Calculated properties

Q: What does MACE-MPA-0 (machine-learned potential) give for HfZrO (Cmmm)?
A: The mixing enthalpy with respect to P42/mnm Zr2O and P42/mnm Hf2O is -5.295 meV/atom.